Computed values

## amorphous InGaZnO4 (cooled at 3 K/ps), Zn atom (bonded to 4 O; 3.88 Å from the defect) at an O vacancy holding two H (charge 0; as two H on metals; the missing O was bonded to 3 Ga; nearest metals Ga at 1.6 Å, Ga at 2.1 Å, Ga at 2.8 Å, Ga at 2.9 Å and Zn at 3.3 Å)
HSE06 on r2SCAN geometries results
remark: such values missed their lab check; a learned potential made the glass; includes a lasting rearrangement of the glass
electric quadrupole interaction constant C_Q(⁶⁷Zn): -23.6 MHz